Crystal, Symmetry, System, Theory, Remark, Result
Sr2NiO3F, "P4/nmm, #129", -, hybrid DFT (HSE06), -, volume 13.2 A^3/atom
CoPtNi2Al4, P4mm, -, PBEsol+DMFT, -, maximum long-time d-shell magnetic moment in the paramagnetic phase 0.294 μ_B; largest instantaneous d-shell magnetic moment 1.322 μ_B; quasiparticle mass enhancement 1/Z 1.339
C8H6S2, P21/c, -1.5% uniaxial strain along [001], HSE06+D3, -, computed energy gap 3.52 eV
BaMg2LaCo, "P4/mmm, #123", -, DFT-PBEsol, -, bulk modulus K 38 GPa
LaZnAl2Si, "I4mm, #107", -, vdW-DF-C09, -, volume 19.2 A^3/atom
BaEr2MnO5, "Immm, #71", -, PBEsol+DMFT, -, maximum long-time d-shell magnetic moment in the paramagnetic phase 4.679 μ_B; largest instantaneous d-shell magnetic moment 4.713 μ_B
vacancy-ordered double perovskite Rb2PdBr6, "Fm-3m, #225", -, rev-vdW-DF2, -, shear modulus (VRH average) 8.42 GPa; E_VRH 21.69 GPa; isotropic Poisson ratio (VRH) 0.289
Cu2ZnPbTe4, "Aem2, #39", using the Cu2ZnGeTe4 cell parameters, vdW-DF2, -, DOS within ~0.4 eV of EF 0.412 states/eV per atom
LuHfZr2N4, "P2/m, #10", -, DFT-PBEsol, -, Debye temperature from elastic constants 585.1 K
As2SnTeSe4, "P1, #1", -, PET-OMAD-S+D3(BJ) (machine-learned potential), -, bulk modulus K 22 GPa
CaIn2SiO6, Cc, -, SevenNet-l3i5 (machine-learned potential), -, formation energy -2.16 eV atom⁻¹
Cs2CdSnTeSe3, "Cmm2, #35", -, hybrid DFT (HSE06), -, formation energy -0.90 eV atom⁻¹
GeSi5, "P2/c, #13", -, DFT-PBEsol, doubtful, CBM effective mass 0.28 mₑ
Pb3SnSe3Te, "Amm2, #38", -1% equibiaxial strain in (001), DFT (r2SCAN), -, volume 29.8 A^3/atom
YMoN2, "R-3m, #166", -, SCAN+rVV10, -, DOS within ~0.2 eV of EF 0.393 states/eV per atom; mean Fermi velocity ⟨vF⟩ 4.230 10⁵ m/s
Mn3Cr5Fe3Si5, "R3m, #160", -1.5% equibiaxial strain in (0001), DFT (r2SCAN), doubtful, volume 11.6 A^3/atom